DFT results

Q: What does r2SCAN give for the titanium dioxide-II(110) surface (space group Pbcn, no. 60) (terminated by O over Ti, from the bulk band edges)?
A: The electron affinity is 4.6 eV.
Experiment gives TiO2 (phase not stated) an electron affinity of 4.8 eV (single crystal, (110) face, derived from measured work function minus bulk Fermi level depth, UPS and conductivity).

Task: estimate the HSE06 result for the cubic double perovskite BYNO(100) surface (terminated by O over 2 Ba, from the bulk band edges).
Answer: electron affinity 0.5 eV

Q: What does HSE06 give for the Cu1 Nd3 S7 Sn1(10-10) surface (space group P6_3, no. 173) (terminated by S over S and Nd, from the bulk band edges) (remark: 4f levels left out)?
A: The electron affinity is 3.4 eV.

Task: estimate the r2SCAN+U result for the Cr1 Ge1 Mn1 O6(110) surface (space group P4_2nm, no. 102) (terminated by 3 O over Mn2Cr2Ge2O6, from the bulk band edges).
Answer: electron affinity 6.4 eV

Q: What does HSE06 give for the gamma-copper pyrovanadate(010) surface (terminated by O over O and Cu2O, from the bulk band edges)?
A: The electron affinity is 4.8 eV.

Q: What does r2SCAN+rVV10 give for the (0001) surface of h-BN (space group P63/mmc) (ending in BN over BN, from the bulk band edges)?
A: The electron affinity is 1.4 eV.
As measured, BN (cubic, F-43m) has an electron affinity of -0.3 eV.

Task: estimate the HSE06 result for the (10-1) surface plane of ZrSe3 (zirconium triselenide) (space group P2_1/m, no. 11) (terminated by a half-occupied layer of Se over Zr, a half-occupied layer of Se and Se, from the bulk band edges).
Answer: electron affinity 4.4 eV

Task: estimate the r2SCAN result for the (100) surface of Sr2GaSbO6 (space group I4/m) (ending in 2 O over Sr2GaSbO2, from the bulk band edges).
Answer: electron affinity 4.8 eV

Q: What does HSE06 give for the Ga6 La4 O15(100) surface (space group Ima2, no. 46) (terminated by a half-occupied layer of O over La2Ga2O5, from the bulk band edges)?
A: The electron affinity is 2.5 eV.

Q: What does r2SCAN give for the Ga3 In1 O6(011) surface (space group P-1, no. 2) (terminated by Ga over O, from the bulk band edges)?
A: The electron affinity is 5.6 eV.

Task: estimate the r2SCAN result for the Fe2 S2 Tl1(041) surface (space group Cmcm, no. 63) (terminated by Tl over S, from the bulk band edges).
Answer: electron affinity 3.4 eV

Q: What does HSE06 give for the In1 La3 Te6(010) surface (space group Cmc2_1, no. 36) (terminated by 2 Te over Te, from the bulk band edges)?
A: The electron affinity is 4.1 eV.

Q: What does HSE06 give for the (010) surface of WO3 (space group Pbcn) (ending in O over WO, from the bulk band edges)?
A: The electron affinity is 6.2 eV.
In experiments on WO3 (P21/c), the electron affinity is 6.4 eV.

Q: What does HSE06 give for the C2 Mg1 Mn1 O6(10-11) surface (space group R-3, no. 148) (terminated by a half-occupied layer of MgO2 over CO, from the bulk band edges)?
A: The electron affinity is 1.2 eV.

Task: estimate the r2SCAN+U result for the (100) surface plane of Ba2FeTaO6 (barium iron tantalate) (space group Fm-3m, no. 225) (terminated by a half-occupied layer of Ba2O2 over FeTaO4, from the bulk band edges).
Answer: electron affinity 1.6 eV

Task: estimate the HSE06 result for the monoclinic indium vanadate(110) surface (space group C2/m, no. 12) (terminated by O over O and In, from the bulk band edges).
Answer: electron affinity 3.3 eV

Task: estimate the HSE06 result for the As4 Ga2 Si1 Zn1(110) surface (space group I-42m, no. 121) (terminated by ZnSiAs2 over Ga2As2, from the bulk band edges).
Answer: electron affinity 3.8 eV

Q: What does HSE06 give for the (010) surface plane of jeppeite (potassium hexatitanate) (terminated by K2Ti6O13 over K2Ti6O13, from the bulk band edges)?
A: The electron affinity is 2.7 eV.

Q: What does HSE06 give for the Cs1 I4(102) surface (space group P2_1/c, no. 14) (terminated by I over CsI, from the bulk band edges)?
A: The electron affinity is 3.8 eV.

Task: estimate the HSE06 result for the (100) surface of AlH2P3O10·2H2O (space group P2/c) (ending in H over half a plane of O, H, H, half a plane of O and P, from the bulk band edges).
Answer: electron affinity 0.1 eV

Q: What does HSE06 give for the (01-11) surface of ScAl2F9 (space group P-3m1) (ending in half a plane of F over F and ScAl2F6, from the bulk band edges)?
A: The electron affinity is 3.2 eV.

Task: estimate the HSE06 result for the Pt3 S8 Ta2(110) surface (space group Pbam, no. 55) (terminated by Pt over S, S and Ta, from the bulk band edges).
Answer: electron affinity 4.6 eV

Task: estimate the HSE06 result for the (100) surface of perovskite SrTaO2N (space group I4/mcm) (ending in O over SrTaN, from the bulk band edges).
Answer: electron affinity 3.3 eV

Q: What does HSE06 give for the rutile magnesium fluoride(101) surface (terminated by F over Mg, from the bulk band edges)?
A: The electron affinity is 1.1 eV.

Q: What does r2SCAN+rVV10 give for the (10-11) surface of Ba3OS2 (space group P-3m1) (ending in half a plane of Ba over S, Ba and O, from the bulk band edges)?
A: The electron affinity is 1.5 eV.

Q: What does HSE06 give for the Se4 Te1 Zn5(1110) surface (space group I-4m2, no. 119) (terminated by Se4 Te1 Zn5 over Se4 Te1 Zn5, from the bulk band edges)?
A: The electron affinity is 3.9 eV.

Task: estimate the HSE06 result for the hexagonal gadolinium indate(21-30) surface (terminated by In0.5O (out of GdInO3) over a half-occupied layer of O, GdIn0.5O (out of GdInO), a half-occupied layer of O and GdInO3, from the bulk band edges).
Answer: electron affinity 3.0 eV

Q: What does HSE06 give for the Ba3 C5 Ce2 F2 O15(001) surface (space group C2/m, no. 12) (terminated by 2 O over BaC, from the bulk band edges)?
A: The electron affinity is 0.1 eV.

Task: estimate the HSE06 result for the (010) surface of BaCrP2O7 (space group P-1) (ending in 2 O over Cr, from the bulk band edges).
Answer: electron affinity 1.0 eV

Task: estimate the HSE06 result for the Ca5 O6 Sr1(10-1) surface (space group C2/m, no. 12) (terminated by Ca5 O6 Sr1 over Ca5 O6 Sr1, from the bulk band edges).
Answer: electron affinity -0.3 eV

Q: What does r2SCAN+U give for the Mn1 O6 Sc2 Sn1(01-12) surface (space group R3, no. 146) (terminated by 2 O over Mn, from the bulk band edges)?
A: The electron affinity is 2.6 eV.

Task: estimate the HSE06 result for the C1 F1 N1 S1 Sn1(010) surface (space group Pnma, no. 62) (terminated by a half-occupied layer of C1 F1 N1 S1 Sn1 over C1 F1 N1 S1 Sn1, from the bulk band edges).
Answer: electron affinity 2.4 eV